First-principles data

Q: What does DFT (PBEsol) give for polar orthorhombic (Pca21) ZrO2 with Lu on 6.25% of the cation sites and compensating vacancies on 1.56% of the O sites ((111) film at -2% biaxial strain, one quasi-random Zr30Lu2O63 cell, uniform polarization reversal through the tetragonal structure) (remark: not checked against measurements; probably an upper bound)?
A: The transition-state energy for polarization switching, relative to the initial polar state is 24.7 meV per formula unit.

Q: What does HSE06 on r2SCAN+rVV10 geometries give for wurtzite Zn₀.₆₇Mg₀.₃₃O alloyed with Be at 4.17% of the cation sites (stress-free, one Zn₃₀Mg₁₆Be₂O₄₈ SQS, most favourable unconstrained ferroelectric reversal path identified in a cell of 48 f.u.) (remark: not checked against measurements)?
A: The transition-state energy for polarization switching, relative to the initial polar state is 47.1 meV per formula unit.

Q: What does HSE06 on r2SCAN+rVV10 geometries give for strontium- and hafnium-codoped wurtzite GaN, with 8.33% and 8.33% of cation sites occupied, respectively (stress-free, one Ga₄₀Sr₄Hf₄N₄₈ SQS, most favourable unconstrained ferroelectric reversal path identified in a cell of 48 f.u.) (remark: not checked against measurements)?
A: The transition-state energy for polarization switching, relative to the initial polar state is 83.2 meV per formula unit.

Q: What does DFT (PBEsol) give for Pca2₁ Hf₀.₅Zr₀.₅O₂ with 12.5% Ti on the cation sites (biaxially strained (+2%) (111) film, single Hf₁₄Zr₁₄Ti₄O₆₄ SQS, coherent polarization reversal by exchange of the polar and nonpolar spacer layers) (remark: not checked against measurements)?
A: The transition-state energy for polarization switching, relative to the initial polar state is 34.5 meV per formula unit, the ΔE between final and initial polarization states, E_final − E_initial, with dopants kept on their original sites is -2.3 meV per formula unit and the half of the polarisation reversal 2P_s along the c-axis is 41.8 μC/cm².

Task: estimate the DFT (PBEsol) result for wurtzite AlN with silicon substituted on 6.25% of cation sites and a compensating cation-vacancy concentration of 2.08% of cation sites ((0001) film under -2% biaxial strain, one quasirandom Al₄₄Si₃N₄₈ supercell, lowest of the unconstrained polarization-reversal paths found, 48 f.u. reversed) (remark: not checked against measurements).
Answer: transition-state energy for polarization switching, relative to the initial polar state 78.3 meV per formula unit

Task: estimate the HSE06 on r2SCAN+rVV10 geometries result for wurtzite ZnO with Be on 25% of the cation sites ((0001) film at 0% biaxial strain, one quasi-random Zn36Be12O48 cell, lowest unconstrained path found for polarization reversal in 48 formula units) (remark: not checked against measurements).
Answer: transition-state energy for polarization switching, relative to the initial polar state 38.9 meV per formula unit

Q: What does r2SCAN+rVV10 give for wurtzite GaN alloyed with Gd at 33.3% of the cation sites ((0001)-oriented film at +1% epitaxial strain, biaxial, one Ga₃₂Gd₁₆N₄₈ special quasirandom structure, uniform switching through the hexagonal layered (h-BN-type) phase) (remark: not checked against measurements)?
A: The transition-state energy for polarization switching, relative to the initial polar state is 316.4 meV per formula unit and the ΔE between final and initial polarization states, E_final − E_initial, with dopants kept on their original sites is 0.3 meV per formula unit.

Task: estimate the r2SCAN+rVV10 result for polar orthorhombic HfO₂ (space group 29) with cation-site In at 6.25% and compensating O vacancies on 1.56% of the O sublattice ((001) film, +2% biaxial strain, Hf₃₀In₂O₆₃ SQS cell, homogeneous polarization switching via Pbcm with O crossing the cation planes) (remark: not checked against measurements).
Answer: transition-state energy for polarization switching, relative to the initial polar state 182.2 meV per formula unit, ΔE between final and initial polarization states, E_final − E_initial, with dopants kept on their original sites 12.6 meV per formula unit and half of the polarisation reversal 2P_s along the c-axis 70.4 μC/cm²

Task: estimate the HSE06 on r2SCAN+rVV10 geometries result for polar orthorhombic HfO₂ (space group 29) with cation-site La at 6.25% and compensating O vacancies on 1.56% of the O sublattice ((111) film, +1% biaxial strain, Hf₃₀La₂O₆₃ SQS cell, homogeneous polarization switching via Pbcm with O crossing the cation planes) (remark: not checked against measurements).
Answer: transition-state energy for polarization switching, relative to the initial polar state 182.1 meV per formula unit

Task: estimate the r2SCAN+rVV10 result for calcium- and silicon-codoped wurtzite AlN, with 16.7% and 16.7% of cation sites occupied, respectively ((0001)-oriented film at +2% epitaxial strain, biaxial, one Al₃₂Ca₈Si₈N₄₈ special quasirandom structure, uniform switching through the hexagonal layered (h-BN-type) phase) (remark: not checked against measurements).
Answer: transition-state energy for polarization switching, relative to the initial polar state 367.8 meV per formula unit, ΔE between final and initial polarization states, E_final − E_initial, with dopants kept on their original sites -6.1 meV per formula unit and half of the polarisation reversal 2P_s along the c-axis 118.9 μC/cm²

Q: What does HSE06 on r2SCAN+rVV10 geometries give for wurtzite AlN with Hf on 6.25% of the cation sites and compensating vacancies on 2.08% of the cation sites ((0001) film at -2% biaxial strain, one quasi-random Al44Hf3N48 cell, uniform polarization reversal through the layered hexagonal structure) (remark: not checked against measurements)?
A: The transition-state energy for polarization switching, relative to the initial polar state is 495.6 meV per formula unit.

Q: What does r2SCAN meta-GGA give for wurtzite GaN with Li on 4.17% of the cation sites and Si on 8.33% of the cation sites (stress-free, one quasi-random Ga42Si4Li2N48 cell, lowest unconstrained path found for polarization reversal in 48 formula units) (remark: not checked against measurements)?
A: The transition-state energy for polarization switching, relative to the initial polar state is 105.7 meV per formula unit.

Q: What does r2SCAN meta-GGA give for polar Pca2₁ Hf₀.₅Zr₀.₅O₂ with anion-site N at 3.12% and charge-compensating O vacancies at 1.56% of the O sites ((001) film, 0% biaxial strain, Hf₁₆Zr₁₆O₆₁N₂ SQS cell, homogeneous polarization switching via Pbcm with O crossing the cation planes) (remark: not checked against measurements)?
A: The transition-state energy for polarization switching, relative to the initial polar state is 178.5 meV per formula unit, the ΔE between final and initial polarization states, E_final − E_initial, with dopants kept on their original sites is 17.6 meV per formula unit and the half of the polarisation reversal 2P_s along the c-axis is 68.2 μC/cm².

Q: What does r2SCAN meta-GGA give for wurtzite ZnO with S on 8.33% of the anion sites (stress-free, Zn48O44S4 cell, lowest unconstrained path found for polarization reversal in 48 formula units) (remark: not checked against measurements)?
A: The transition-state energy for polarization switching, relative to the initial polar state is 61.6 meV per formula unit.

Q: What does HSE06 on r2SCAN+rVV10 geometries give for calcium- and titanium-codoped wurtzite AlN, with 16.7% and 16.7% of cation sites occupied, respectively ((0001) film under 0% biaxial strain, one quasirandom Al₃₂Ca₈Ti₈N₄₈ supercell, lowest of the unconstrained polarization-reversal paths found, 48 f.u. reversed) (remark: not checked against measurements)?
A: The transition-state energy for polarization switching, relative to the initial polar state is 48.7 meV per formula unit.

Q: What does r2SCAN+rVV10 give for wurtzite Al0.67Sc0.33N with Mg on 4.17% of the cation sites and Si on 4.17% of the cation sites (stress-free, one quasi-random Al28Sc16Si2Mg2N48 cell, lowest unconstrained path found for polarization reversal in 48 formula units) (remark: not checked against measurements)?
A: The transition-state energy for polarization switching, relative to the initial polar state is 61.8 meV per formula unit.